First-principles data

| Compound | Symmetry | Case | Theory | Remark | Result |
|---|---|---|---|---|---|
| orthorhombic SrAl2S4 (strontium thioaluminate) | Fddd | N substitutional on S, 32h site at (0.01, 0.35, 0.5) | r2SCAN with HSE06 band edges | - | number of unpaired electrons (q = +2) 1; number of unpaired electrons (q = +1) 0.00; number of unpaired electrons (q = 0) 1; number of unpaired electrons (q = -1) 0.00 |
| kesterite AgCuZnSnSe4 | - | antisite Cu on the Zn sublattice | r2SCAN+rVV10 with HSE06 band edges | - | number of unpaired electrons (q = 0) 1; number of unpaired electrons (q = -1) 0.00 |
| tetragonal Ba4Zr3O10 | I4/mmm | vacancy on the Zr sublattice, at (0, 0, 0.14) on a 4e lattice site | r2SCAN with HSE06 band edges | further charges may be stable | number of unpaired electrons (q = 0) 0.00; number of unpaired electrons (q = -2) 0.00; number of unpaired electrons (q = -3) 1; number of unpaired electrons (q = -4) 0.00 |
| orthorhombic Ca4(CN2)N2 | Pnma | Cu interstitial | r2SCAN with HSE06 band edges | further charges may be stable | number of unpaired electrons (q = +3) 0.00; number of unpaired electrons (q = +2) 1; number of unpaired electrons (q = +1) 0.00; number of unpaired electrons (q = -1) 0.00; number of unpaired electrons (q = -3) 0.00 |
| 3R-tungsten diselenide | - | F substitutional on Se, 3a (0, 0, 0.25) | r2SCAN+rVV10 with HSE06 band edges | - | number of unpaired electrons (q = +1) 0.00; number of unpaired electrons (q = 0) 1; number of unpaired electrons (q = -1) 0.00 |
| cubic BiRhS | P2_13 | N substitutional on S | r2SCAN with HSE06 band edges | - | number of unpaired electrons (q = +1) 0.00; number of unpaired electrons (q = 0) 1; number of unpaired electrons (q = -1) 0.00 |
| orthorhombic HgZn3Se4 | Pmn2_1 | vacancy on the Hg sublattice | r2SCAN+rVV10 with HSE06 band edges | further charges may be stable | number of unpaired electrons (q = +2) 0.00; number of unpaired electrons (q = -1) 1; number of unpaired electrons (q = -2) 0.00 |
| triclinic C11H10Cu2I2N2S | P-1 | vacancy on the I sublattice, Wyckoff 2i, at 0.4 0.23 0.56 in direct coordinates | r2SCAN+rVV10 with HSE06 band edges | further charges may be stable | number of unpaired electrons (q = +1) 0.00; number of unpaired electrons (q = 0) 1 |
| tetragonal Zn2TeSe | I-42d | antisite Se on the Zn sublattice | r2SCAN+rVV10 with HSE06 band edges | - | number of unpaired electrons (q = +2) 0.00; number of unpaired electrons (q = +1) 1; number of unpaired electrons (q = 0) 0.00; number of unpaired electrons (q = -1) 1; number of unpaired electrons (q = -2) 0.00 |
| orthorhombic MgZn2S3 | Imm2 | Li substitutional on Mg | r2SCAN with HSE06 band edges | further charges may be stable | number of unpaired electrons (q = 0) 1; number of unpaired electrons (q = -1) 0.00 |
| KCaF3 | Pnma | interstitial Ca | r2SCAN with HSE06 band edges | further charges may be stable | number of unpaired electrons (q = +2) 0.00; number of unpaired electrons (q = +1) 1; number of unpaired electrons (q = 0) 0.00 |
| orthorhombic La2SiO4Se | Pbcm | vacancy on the O sublattice, at (0.23, 0.58, 0.03) on a 8e lattice site | r2SCAN with HSE06 band edges | - | number of unpaired electrons (q = +2) 0.00; number of unpaired electrons (q = 0) 0.00; number of unpaired electrons (q = -1) 1; number of unpaired electrons (q = -2) 0.00 |
| pyrite-type platinum diphosphide | - | vacancy on the P sublattice | r2SCAN with HSE06 band edges | - | number of unpaired electrons (q = +1) 0.00; number of unpaired electrons (q = 0) 1; number of unpaired electrons (q = -3) 2 |
| orthorhombic Ta3N5 (tantalum(V) nitride) | Cmcm | W substitutional on Ta, 8f site, fractional coordinates 0, 0.13, 0.56 | r2SCAN with HSE06 band edges | - | number of unpaired electrons (q = +1) 0.00; number of unpaired electrons (q = 0) 1 |
| tetragonal Mg4TeSe2S | P-4m2 | N substitutional on Se | r2SCAN+rVV10 with HSE06 band edges | further charges may be stable | number of unpaired electrons (q = 0) 1; number of unpaired electrons (q = -1) 0.00 |
| orthorhombic Ba2SrAs4 | Fdd2 | Sn substitutional on As, 16b (0.08, 0, 0.01) | r2SCAN+rVV10 with HSE06 band edges | - | number of unpaired electrons (q = +1) 0.00; number of unpaired electrons (q = 0) 1; number of unpaired electrons (q = -1) 0.00 |
| tetragonal CsRb2CdH5 | I4/mcm | vacancy on the H sublattice, Wyck. 4c, x/a = 0, y/b = 0, z/c = 0 | r2SCAN with HSE06 band edges | further charges may be stable | number of unpaired electrons (q = +1) 0.00; number of unpaired electrons (q = 0) 1 |
| monoclinic Sr(SCN)2 (strontium thiocyanate) | C2/c | vacancy on the N sublattice | r2SCAN with HSE06 band edges | further charges may be stable | number of unpaired electrons (q = +1) 0.00; number of unpaired electrons (q = 0) 1; number of unpaired electrons (q = -2) 1; number of unpaired electrons (q = -3) 0.00 |
| Sb4(P2Se6)3 | P21/c | Sb vacancy, site 4e at 0.39 0.21 0.64 | r2SCAN+rVV10 with HSE06 band edges | further charges may be stable | number of unpaired electrons (q = +2) 1; number of unpaired electrons (q = +1) 0.00; number of unpaired electrons (q = -1) 0.00; number of unpaired electrons (q = -3) 0.00 |
| triclinic CaHfTi2O7 | P-1 | Co substitutional on Hf, Wyckoff 2i, at 0.5 0.76 0.97 in direct coordinates | r2SCAN with HSE06 band edges | further charges may be stable | number of unpaired electrons (q = +3) 2; number of unpaired electrons (q = +2) 1; number of unpaired electrons (q = 0) 5; number of unpaired electrons (q = -1) 4; number of unpaired electrons (q = -2) 3 |
| monoclinic BaIn2O4 | P2_1/m | antisite Ba on the In sublattice, at (0.35, 0.25, 0.87) on a 2e lattice site | r2SCAN with HSE06 band edges | - | number of unpaired electrons (q = +2) 1; number of unpaired electrons (q = 0) 1; number of unpaired electrons (q = -1) 0.00 |
| zinc-blende indium(III) arsenide | F-43m | Cr interstitial | r2SCAN+rVV10 with HSE06 band edges | further charges may be stable | number of unpaired electrons (q = +2) 4; number of unpaired electrons (q = +1) 5 |
| orthorhombic Y4GeO8 | Pnma | Ce substitutional on Y, Wyck. 4c, x/a = 0.02, y/b = 0.25, z/c = 0.03 | r2SCAN with HSE06 band edges | - | number of unpaired electrons (q = +1) 0.00; number of unpaired electrons (q = 0) 1; number of unpaired electrons (q = -1) 0.00; number of unpaired electrons (q = -3) 0.00 |
| marcasite FeS2 | Pnnm | Fe vacancy | r2SCAN with HSE06 band edges | further charges may be stable | number of unpaired electrons (q = +2) 2; number of unpaired electrons (q = +1) 3; number of unpaired electrons (q = 0) 2; number of unpaired electrons (q = -1) 1; number of unpaired electrons (q = -2) 0.00 |
| orthorhombic RbAgSe4 | P2_12_12_1 | As substitutional on Se, 4a (0.14, 0.36, 0.82) | r2SCAN+rVV10 with HSE06 band edges | - | number of unpaired electrons (q = +1) 0.00; number of unpaired electrons (q = 0) 1; number of unpaired electrons (q = -1) 0.00 |
| orthorhombic HfSnS3 | Pnma | antisite Sn on the Hf sublattice | r2SCAN+rVV10 with HSE06 band edges | - | number of unpaired electrons (q = 0) 0.00; number of unpaired electrons (q = -1) 1; number of unpaired electrons (q = -2) 0.00 |
| monoclinic Ba2BiTaO6 | - | F substitutional on O, crystallographic position 8j, x/a = 0.03, y/b = 0.27, z/c = 0.31 | r2SCAN with HSE06 band edges | The perfect crystal gains by a distortion that a defect or a carrier set off in another calculation, so it is probably unstable at 0 K, and these numbers are for the undistorted form | number of unpaired electrons (q = +1) 0.00; number of unpaired electrons (q = 0) 1; number of unpaired electrons (q = -1) 0.00 |
| monoclinic Y3ONS2 | C2/m | vacancy on the N sublattice | r2SCAN with HSE06 band edges | further charges may be stable | number of unpaired electrons (q = +3) 0.00; number of unpaired electrons (q = +2) 1; number of unpaired electrons (q = +1) 0.00 |
| cubic ZrOS (zirconium oxysulfide) | P2_13 | vacancy on the Zr sublattice | r2SCAN with HSE06 band edges | - | number of unpaired electrons (q = +2) 0.00; number of unpaired electrons (q = 0) 0.00; number of unpaired electrons (q = -3) 1; number of unpaired electrons (q = -4) 0.00 |
| rhombohedral Ca3N2 (calcium nitride) | R-3c | Co substitutional on Ca | r2SCAN with HSE06 band edges | - | number of unpaired electrons (q = +1) 4; number of unpaired electrons (q = 0) 3; number of unpaired electrons (q = -1) 2 |
| trigonal Ge3SiO8 | P3_221 | Al substitutional on Ge, 3a position, fractional coordinates 0.27, 0, 2/3 | r2SCAN with HSE06 band edges | further charges may be stable | number of unpaired electrons (q = 0) 1; number of unpaired electrons (q = -1) 0.00 |
| orthorhombic palladium disulfide | - | N substitutional on S | r2SCAN+rVV10 with HSE06 band edges | - | number of unpaired electrons (q = 0) 1; number of unpaired electrons (q = -1) 0.00 |